Simulation summary

tetragonal Sr$_2$ScO$_3$F (space group No. 129), (001) facet, outermost layer F, subsurface Sr / DFT-r2SCAN / surface energy σ 0.57 J/m²
tetragonal tantalum selenide Ta$_5$Se$_2$ (space group No. 139), (001) facet, outermost layer Se, subsurface Ta / r²SCAN+rVV10 / surface energy σ 0.27 J/m²
Lu2SiO5 (space group P21/c), (100) surface, ending in O over LuO / DFT-r2SCAN / surface energy σ 0.78 J/m²
triclinic magnesium zirconium nitride MgZr$_6$N (space group No. 2), ($\bar{1}$12) facet, outermost layer 3 Zr, subsurface MgN / DFT-r2SCAN / surface energy σ 1.52 J/m²